Task: estimate the HSE06 result for interstitial O in loosely packed, low-density amorphous InGaZnO4 (4.75 g/cm³) (at a site where it rests at charge 0 as a peroxide ion, with O bonded to Ga at 1.90 Å, Ga at 1.95 Å, and O bonded to Zn at 2.07 Å, In at 2.33 Å, Fermi level at the conduction band minimum, against ½O2) (remark: a learned potential made the glass; not checked against measurements, and a related check on crystals missed; a single hole may be bound too weakly; one site in one model).
Answer: defect formation energy E^f[X^q] for q = -1 0.13 eV